Calculated properties

Formula & Case & Functional & Remark & Result \\
\hline
gaseous ScBr2(NH2) & name: amidodibromoscandium & CCSD(T)//ωB97X-D3(BJ) & not checked against measurements & vertical ionisation energy (VIE) 10.24 eV; adiabatic IP 9.46 eV; vertical electron affinity (VEA) 0.98 eV; adiabatic electron affinity E$_{ea}$ 1.20 eV; vertical electron detachment energy of the anion 1.39 eV \\
amorphous mixed oxide of indium, gallium and zinc in the atomic proportions 4:2:3 & O atom (bonded to 3 In and 1 Zn; 3.67 Å from the defect) at interstitial H (charge +1; as a hydroxyl; nearest metals Ga at 2.4 Å, In at 2.7 Å, Ga at 2.8 Å, In at 2.8 Å and In at 2.8 Å) & DFT-r2SCAN & such values missed their lab check; a learned potential made the glass & ¹⁷O quadrupole coupling C_Q (eQV_zz/h) -2.27 MHz; η (EFG) 0.27 \\